Computed values

Crystal	Space group	Functional	Result
TaW3C	P4/mmm	r2SCAN	density ρ 17.20 g cm⁻³; signed distance to the hull of all other phases (positive above) 167 meV per atom; cohesive energy 8.00 eV atom⁻¹; electronic DOS g(EF) 0.59 per eV per atom
Tl2SiBr6	Fm-3m, cubic	PBE	calculated E_gap 1.50 eV